{"formula": "orthorhombic CdPb2SSe2", "sg": "Imm2", "xc": "r2SCAN meta-GGA", "lattice constant a [Å]": 4.169, "lattice constant b [Å]": 6.014, "lattice constant c [Å]": 12.60, "density [g/cm³]": 7.537, "mean distance to the nearest neighbour [Å]": 2.884}
{"formula": "monoclinic SnHf2SSe5", "sg": "Cm", "xc": "GGA-PBEsol", "remark": "doubtful: it includes the strain energy of another functional's geometry", "formation energy [eV per atom]": -0.96}
{"formula": "SrLa2SnO6", "sg": "R3", "xc": "GGA-PBEsol", "mean electron effective mass [electron masses]": 0.54}
{"formula": "tetragonal GaPt2Ti3", "sg": "P4/mmm", "xc": "TM", "density of states within about 0.2 eV of the Fermi level [states/eV per atom]": 0.973}
{"formula": "tetragonal InZnAgMn", "sg": "P4mm", "case": "uniaxial [110] strain of -2.25%, laterally clamped", "xc": "AM05", "remark": "doubtful", "density of states within about 0.2 eV of the Fermi level [states/eV per atom]": 0.523, "spin polarisation near the Fermi level [%]": -16.07}
{"formula": "tetragonal PdFe2Mn", "sg": "I4/mmm", "xc": "PBEsol+DMFT", "remark": "not the ground state", "calculated band gap [eV]": 0.00}
{"formula": "orthorhombic Ca6PdSb2Au3", "sg": "Immm", "xc": "r2SCAN meta-GGA", "mean distance from Sb to its 8 nearest neighbours [Å]": 3.237}
{"formula": "BaPdInZn2", "sg": "I4mm", "case": "on the lattice of BaPdInSn2", "xc": "r2SCAN meta-GGA", "mean distance to the nearest neighbour [Å]": 2.925, "mean distance from the Zn site to its 2 nearest neighbours [Å]": 2.697}
{"formula": "orthorhombic CrC (chromium monocarbide)", "sg": "Cmcm", "case": "fixed CrB cell", "xc": "r2SCAN meta-GGA", "density of states within about 0.2 eV of the Fermi level [states/eV per atom]": 0.691, "mean Fermi velocity [10⁵ m/s]": 3.193}
{"formula": "orthorhombic ZnMg3RbPAs2", "sg": "Pmm2", "xc": "GGA-PBEsol", "shear modulus (Hill average) [GPa]": 12.66, "Young's modulus (Hill average) [GPa]": 33.43, "longitudinal speed of sound in a polycrystal [km/s]": 3.682}
{"formula": "4H-Ag", "sg": "P63/mmc", "xc": "DFT-LDA", "density of states within about 0.2 eV of the Fermi level [states/eV per atom]": 0.266, "mean Fermi velocity [10⁵ m/s]": 13.64}
{"formula": "Nb2GaC MAX phase", "sg": "P63/mmc", "case": "-0.75% biaxial strain in the (0001) plane", "xc": "r2SCAN+D3(BJ)-ATM+SOC", "volume [Å³ per atom]": 14.2}
{"formula": "cubic Rh2TaMg", "sg": "Fm-3m", "xc": "DFT-LDA", "volume [Å³ per atom]": 14.7}
{"formula": "Ti3S2Se4", "sg": "P3m1", "case": "-0.5% biaxial strain in the (0001) plane", "xc": "r2SCAN+D3(BJ)", "volume [Å³ per atom]": 20.8}
{"formula": "hexagonal AuYSi", "sg": "P63mc", "xc": "vdW-DF2", "calculated band gap [eV]": 0.00}
{"formula": "tetragonal HfZr2GeO8", "sg": "I-4", "xc": "PET-OMAD-S (machine-learned potential)", "volume [Å³ per atom]": 10.8}